First-principles data

With HSE06+D3(BJ), we obtain for Pt₃SSe₂Te₃ [P3m1, No. 156] (+3% strain along [1-100], no Poisson relaxation) a density of states N(E) averaged over approximately EF ± 0.2 eV of 0.246 states/eV per atom, a strain energy of 12.39 meV/atom and a stress along the uniaxial loading direction (positive for tension) of 6.055 GPa.

Calculations on AlIn₃N₃Sb [R3m, No. 160] with r²SCAN yield a density of states N(E) averaged over approximately EF ± 0.2 eV of 0.145 states/eV per atom.

Calculations on GaAuZr [P6₃mc, No. 186] with PBEsol yield a density of states N(E) averaged over approximately EF ± 0.2 eV of 0.318 states/eV per atom, an isotropic shear modulus μ (Hill approximation) of 68.89 GPa, a Young's modulus E in the Hill approximation of 177.0 GPa, an elastic tensor component C11 of 247.8 GPa, an elastic tensor component C12 of 122.5 GPa and an elastic tensor component C13 of 82.66 GPa.

Calculations on ZnAu₂AgBa [I-4m2, No. 119] with r²SCAN yield a density of states N(E) averaged over approximately EF ± 0.2 eV of 0.427 states/eV per atom, a direction-averaged Drude plasma frequency of 4.912 eV, a ħω_p,ab of 4.864 eV, a ħω_p,c of 5.009 eV, an orientation-averaged ρλ product of 15.66 10⁻¹⁶ Ω m² and a ρ0λ within the basal plane of 16.00 10⁻¹⁶ Ω m².

Calculations on Cu₄WHf [F-43m, No. 216] with r²SCAN yield a density of states N(E) averaged over approximately EF ± 0.2 eV of 0.815 states/eV per atom, a spin polarization around the Fermi energy of -1.50 % and a maximum atom-resolved spin moment of 1.301 μ_B.

With r²SCAN+SOC, we obtain for InPt₃ [I4/mmm, No. 139] a density of states N(E) averaged over approximately EF ± 0.2 eV of 0.582 states/eV per atom.

Calculations on VCrNi8 [P4/m] (+2.4% biaxial strain in the (001) plane) with r²SCAN yield a density of states N(E) averaged over approximately EF ± 0.2 eV of 1.197 states/eV per atom, a strain energy of 8.673 meV/atom and a mean in-plane stress (negative in compression) of 5.153 GPa.

With SOGGA, we obtain for TaNbSi3As [Cm] (on the lattice of TaNbAsP3) a density of states N(E) averaged over approximately EF ± 0.2 eV of 0.711 states/eV per atom.

Calculations on AlMgZr₂ [Cmmm, No. 65] with MS-PBEl yield a density of states N(E) averaged over approximately EF ± 0.2 eV of 0.780 states/eV per atom.

Calculations on RuBaAs [P4/nmm, No. 129] ((001) in-plane biaxial strain of +2%, no out-of-plane cell relaxation) with HSE06 yield a density of states N(E) averaged over approximately EF ± 0.2 eV of 0.516 states/eV per atom, a strain energy of 10.46 meV/atom and a mean in-plane stress (negative in compression) of 2.775 GPa.

Calculations on Tl₂PBi [I-42d, No. 122] (lattice fixed to that of In₂PBi) with PBEsol yield a density of states N(E) averaged over approximately EF ± 0.2 eV of 0.108 states/eV per atom.

With r²SCAN, we obtain for TaSi₂ [Fddd, No. 70] (+2.25% [100]/[001] shear strain) a density of states N(E) averaged over approximately EF ± 0.2 eV of 0.238 states/eV per atom, a strain energy of 3.494 meV/atom and a stress in shear of 3.379 GPa.

Calculations on Mo₂W [Cmme, No. 67] (lattice fixed to that of NbMo₂) with HSE06 yield a density of states N(E) averaged over approximately EF ± 0.2 eV of 0.400 states/eV per atom.

Calculations on PtTa₂W [P4/mmm, No. 123] (lattice fixed to that of WMo₂Pt) with rev-vdW-DF2 yield a density of states N(E) averaged over approximately EF ± 0.2 eV of 1.110 states/eV per atom.

Calculations on YAuIn [P-62m] (on the lattice of YPdIn) with PBEsol (remark: doubtful) yield a density of states N(E) averaged over approximately EF ± 0.2 eV of 0.323 states/eV per atom.

With PBEsol, we obtain for LaAuZn3 [I4mm] (on the lattice of SrAuZn3) a density of states N(E) averaged over approximately EF ± 0.2 eV of 0.720 states/eV per atom, a direction-averaged Drude plasma frequency of 5.223 eV, a ħω_p,ab of 5.545 eV, a ħω_p,c of 4.509 eV, an orientation-averaged ρλ product of 10.23 10⁻¹⁶ Ω m² and a ρ0λ within the basal plane of 8.760 10⁻¹⁶ Ω m².

Calculations on NiFe₂Mn [I4/mmm, No. 139] ((001) in-plane biaxial strain of +2%, no out-of-plane cell relaxation) with PBEsol (remark: doubtful) yield a density of states N(E) averaged over approximately EF ± 0.2 eV of 0.994 states/eV per atom, a mean carrier speed at the Fermi energy of 2.414 10⁵ m/s, a spin polarization around the Fermi energy of -36.50 %, a maximum atom-resolved spin moment of 2.435 μ_B, a strain energy of 12.44 meV/atom and a mean in-plane stress (negative in compression) of 8.657 GPa.

With PBEsol, we obtain for HfVAl6 [P4/mmm] a density of states N(E) averaged over approximately EF ± 0.2 eV of 0.289 states/eV per atom, an isotropic shear modulus μ (Hill approximation) of 98.89 GPa, a Young's modulus E in the Hill approximation of 232.1 GPa, an elastic tensor component C11 of 220.7 GPa, an elastic tensor component C12 of 91.37 GPa and an elastic tensor component C13 of 49.48 GPa.

Calculations on Zn₃Ir₂ [R-3m, No. 166] with HSE06 yield a density of states N(E) averaged over approximately EF ± 0.2 eV of 0.682 states/eV per atom.

With r²SCAN+SOC, we obtain for Al₃Cu₂Ru [P-3m1, No. 164] a density of states N(E) averaged over approximately EF ± 0.2 eV of 0.293 states/eV per atom.

With r²SCAN+rVV10, we obtain for RuHf₂N₃ [Immm, No. 71] a density of states N(E) averaged over approximately EF ± 0.2 eV of 0.224 states/eV per atom.

With r²SCAN, we obtain for Ir2CuSn [Fm-3m] a density of states N(E) averaged over approximately EF ± 0.2 eV of 0.318 states/eV per atom and a mean carrier speed at the Fermi energy of 7.277 10⁵ m/s.

With WC, we obtain for SnHf₃ [Pm-3n, No. 223] a density of states N(E) averaged over approximately EF ± 0.2 eV of 1.245 states/eV per atom.

With r²SCAN, we obtain for RuNiLaSi₂ [I-4m2, No. 119] a density of states N(E) averaged over approximately EF ± 0.2 eV of 0.491 states/eV per atom, a direction-averaged Drude plasma frequency of 4.079 eV, a ħω_p,ab of 3.428 eV, a ħω_p,c of 5.139 eV, an orientation-averaged ρλ product of 15.43 10⁻¹⁶ Ω m² and a ρ0λ within the basal plane of 20.38 10⁻¹⁶ Ω m².